Simulation summary

[PBEsol] 4H-SiC: relative total energy (P3m1 phase taken as zero) = -0.13 meV/atom